DFT results

| compound | space group | case | method | remark | specific surface energy [J m⁻²] |
|---|---|---|---|---|---|
| In2AlPAs2 | Imm2 | (010) surface, 18.7 Å film | SCAN | doubtful: it includes the strain energy of another functional's geometry | 0.60 |